Compound, System, Theory, Remark, Imaginary wavenumber with the rest of the glass held still [cm-1], Distance from the attacked Ge to the leaving Ge [Å], Distance from the attacked Ge to the molecule's N [Å], Distance from the molecule's N to the transferred H [Å], Distance from the leaving Ge to the transferred H [Å]
a-GeSe, "reaction Ge-Ge + NH3 → Ge-NH2 + H-Ge of one molecule with one Ge-Ge bond, at one 2.5 Å bond picked for a low transition state and for a low product, with the attacked Ge bonded to 3 Se and 1 Ge, and the leaving Ge to 4 Ge at angles of 82°, 107° and 112° to the bond, at the transition state", r²SCAN+rVV10, a learned potential made the glass, 653, 3.65, 1.84, 1.53, 1.64